First-principles data

r2SCAN+rVV10 run on monoclinic Cu2SiS3(010) slab finished: surface energy = 0.66 J/m^2